Calculated properties

[r2SCAN on r2SCAN+rVV10 geometries] p(2×2) asymmetric-dimer reconstruction of clean Ge(100), surface Ge atom (bonded to 3 Ge; 0.8 Å below the surface's top heavy atom; one of 4 alike) (remark: less sure, as electrons probably drifted into a level that the hole pulls down): QTAIM charge of Ge in the presence of the core hole, including the hole's charge = -0.28 e